DFT results

Be hop along O–Ge–O (Ge for Si⁴⁺, Si(110)/SiO2 interface, model B, ε = +2.6%, around site 8, θ(Si–O–Si) = 129°, 139°) by PET-MAD (a learned potential) -> energy change in the hop -0.250 eV, migration barrier 0.533 eV
Si hopping along O-Si⁴⁺-O in amorphous SiO2, model G (around 77: Si-O-Si 133° and 142°) by HSE06 -> energy change in the hop 0.300 eV, migration barrier 1.61 eV
C hop via O-Si⁴⁺-O (Si(001)/SiO2 interface, model A, around site 31, ∠Si-O-Si 161°/148°, strain +4.5%) by PET-MAD (a learned potential) -> energy change in the hop -0.760 eV, migration barrier 1.43 eV
interfacial Pb hop in Si(110)/SiO2 (strain +3.0%, model D, entry 51, path Si1+ → Si1+ → O, Si-Si = 2.46 Å, Si-O-Si = 149 deg) by PET-MAD (a learned potential) -> energy change in the hop -0.418 eV, migration barrier 0.321 eV